DFT results

crystal & symmetry & system & method & volume per atom [Å³/atom] \\
\hline
NiCu7 & I4/mmm & - & PBEsol & 11.2 \\
Co1 Fe1 Mn1 & Pnma, #62 & +1% uniaxial deformation along [010] & HSE06 & 9.8 \\